Calculated properties

crystal & space group & functional & remark & result \\
\hline
hexagonal trinickel nitride & - & HSE & - & cell volume per atom 9.6 Å3/atom \\
In2AlGaNSb3 & Pmm2 & r²SCAN+SOC & - & cell volume per atom 26.4 Å3/atom \\
Ga$_2$Sb$_2$S$_3$Te$_3$ & R$\bar{3}$m & TM & doubtful: it includes the strain energy of another functional's geometry & formation energy from the elements -0.27 eV atom⁻¹ \\
Ga$_4$HgP$_4$Se & R3m & r²SCAN & - & min. optical phonon freq. at Γ (imag. as negative) 23.44 1/cm; κ$_L$ (⊥ c, 300 K) 6.104 W/mK \\
TiWSi$_2$C$_4$ & P3m1 & MACE-MPA-0 (machine-learned potential) & - & min. optical phonon freq. at Γ (imag. as negative) 70.68 1/cm \\
Bi$_2$Ti$_4$Sb$_5$As & Amm2 & PET-MAD-S 1.6 (machine-learned potential) & - & cell volume per atom 22.0 Å3/atom \\
TiWO$_4$ & Imm2 & HSE12 & - & min. optical phonon freq. at Γ (imag. as negative) 117.8 1/cm \\
SrMgZn2Ga2 & P-3m1 & r²SCAN & - & DOS within ~0.2 eV of E$_F$ 0.342 states/eV per atom; Drude plasma energy ħω_p averaged over directions 4.938 eV; free-carrier plasma energy in the ab plane 5.095 eV; ħω_p,c 4.607 eV; bulk resistivity × MFP, directional mean 16.47 10⁻¹⁶ Ω m²; bulk resistivity × MFP, basal plane 15.46 10⁻¹⁶ Ω m² \\
Sn2GeSiO8 & C2/m & mBJ & - & hole effective mass (harmonic mean over directions) 1.661 m0 \\
HgSc2Se4 & P-42m & LDA & - & effective mass of electrons 0.18 m0 \\
AgNa$_2$AsTe$_4$ & I$\bar{4}$ & BEEF-vdW & doubtful: the result may have an error that comes from the set-up or the analysis & min. optical phonon freq. at Γ (imag. as negative) -137.7 1/cm \\
ordered Cs$_{0.5}$Na$_{0.5}$H & R3m & optB88-vdW & doubtful & hole effective mass (harmonic mean over directions) 0.915 m0 \\